DFT results

A sheet of Al₂Cl₅F was studied in PBE (remark: doubtful: the cell and its end members may not have kept one structure), where its enthalpy of mixing from the two-dimensional end members AlCl₃ and AlF₃ of the same structure type equals 18.82 meV per atom.